Simulation summary

Within r2SCAN meta-GGA, NbNi2Rh [No. 59] is found to have a root-mean-square Fermi velocity of 3.16 10⁵ m/s and a ratio of the highest to the lowest plasma frequency of 1.15.
SrPdSi [P213] was studied in r2SCAN meta-GGA, where its formation energy equals -0.81 eV per atom.
Rb2ScInO4 [No. 10] was studied in a calculation of effective masses (r²SCAN on HSE06's structure, without spin-orbit coupling), where its hole mass in the lightest direction equals 1.96 mₑ, its hole mass in the heaviest direction equals 3.75 mₑ, its holes' distance to the next band at their edge equals 0.32 eV, its electrons' least distance to the next band, among the states near their edge equals 0.74 eV and its holes' least distance to the next band, among the states near their edge equals 0.00 eV.
Y2PaBH4 [No. 160] was studied in r2SCAN meta-GGA, where its formation energy equals -0.56 eV per atom.
GeS [R3m] was studied in r2SCAN meta-GGA, where its net magnetic moment equals 0.00 μB per atom.
orthorhombic monopotassium phosphate was studied in r²SCAN+rVV10, where its change of the mean refractive index with pressure equals 11.41 10⁻³ per GPa, its largest stress-optic coefficient equals 14.4 per TPa, its largest acousto-optic figure of merit for longitudinal sound equals 4.58 10⁻¹⁵ s³/kg and its largest Brillouin figure n⁷p²/ρv equals 140.3 10⁻⁹ m² s/kg.
NaPbSCl [No. 123] was studied in r2SCAN meta-GGA, where its net magnetic moment equals 0.00 μB per atom.
Li3CoN2 [No. 71] was studied in r2SCAN meta-GGA, where its net magnetic moment equals 0.00 μB per atom.
BiSbOS2 [No. 11] was studied in r²SCAN+rVV10, where its density-of-states mass of the electrons equals 0.99 mₑ, its electron mass in the lightest direction equals 0.21 mₑ, its electron mass in the heaviest direction equals 41.14 mₑ, its electrons' distance to the next band at their edge equals 0.15 eV, its density-of-states mass of the holes equals 0.60 mₑ and its hole mass in the lightest direction equals 0.10 mₑ.
Within r2SCAN meta-GGA, MoBe12 [No. 139] is found to have a spin polarisation of the current, negative for the minority spin of 0.0 %, a lowest plasma frequency of any direction of 3.50 eV, a highest plasma frequency of any direction of 4.93 eV, a resistivity times mean free path of 23.0 10⁻¹⁶ Ω m², a product of resistivity and mean free path along the best axis of 16.3 10⁻¹⁶ Ω m² and a resistivity times mean free path, along the worst axis of 28.8 10⁻¹⁶ Ω m².
Within r2SCAN meta-GGA, YFe2B2 [No. 139] is found to have a volume of 11.9 Å³ per atom.
BaSr2Br5Cl [No. 38] was studied in r2SCAN meta-GGA, where its net magnetic moment equals 0.00 μB per atom.